DFT results

We ran rev-vdW-DF2//r2SCAN+rVV10 on 4H-SiC(0001̄)–H (one H per topmost C) after Br substitution at 9.2 sites per nm² (A = 0.98 nm² per surface cell) (remark: a rebuilt layer, which a real surface needn't reach; on the hexagonally stacked one of this polytype's two terraces; r2SCAN+rVV10 missed its lab check on level shifts) and found that its surface-modification-induced change in vacuum level relative to the electrostatic potential at the slab center is 2.21 eV. When diamond(111), with one H on each top C atom, after adsorbing 13.7 H per nm² (A = 0.88 nm² per surface cell) is calculated with r2SCAN+rVV10 (remark: a rebuilt layer, which a real surface needn't reach; this method missed its lab check on level shifts), the surface-modification-induced change in vacuum level relative to the electrostatic potential at the slab center is -0.07 eV.